First-principles data

| compound | functional | remark | highest Γ-point phonon frequency [cm⁻¹] |
|---|---|---|---|
| L12 Ni$_3$Si | r2SCAN meta-GGA | without LO-TO splitting | 338 |